Computed values

Task: estimate the r2SCAN+U result for PdCoSr3O5 (C2221, orthorhombic).
Answer: magnetic moment 0.00 μB/atom

Q: What does r2SCAN+rVV10 give for MnLiP (P4222, tetragonal)?
A: The largest atomic moment is 3.94 μB, the magnetisation is 0.00 T and the lead of parallel spins over the best other order is -476 meV per magnetic atom.